| Compound | Symmetry | System | Theory | Atomic volume [Å³ per atom] |
|---|---|---|---|---|
| Cd4ZnHgSe5Te | Cm | +1.5% uniaxial strain along [001] | HSE06 hybrid DFT | 29 |